monoclinic Ni<sub>2</sub>AuAg [No. 12], (010) slab, slab thickness = 4.2 Å | DFT-LDA (remark: doubtful: it includes the strain energy of another functional's geometry) | surface energy σ: 2.00 J/m2
trigonal LaYO<sub>3</sub> (lanthanum yttrium oxide) [No. 156], (11-20) slab, slab thickness = 5.7 Å | DFT (PBEsol) | surface energy σ: 1.28 J/m2
trigonal ordered Ga<sub>0.75</sub>Al<sub>0.25</sub>As [No. 156], (11-20) slab, slab thickness = 4.0 Å | WC (remark: doubtful: it includes the strain energy of another functional's geometry) | surface energy σ: 0.57 J/m2
orthorhombic ordered NiGe<sub>0.5</sub>Si<sub>0.5</sub> [No. 26], (010) slab, slab thickness = 11.2 Å | DFT-LDA (remark: doubtful: it includes the strain energy of another functional's geometry) | surface energy σ: 2.40 J/m2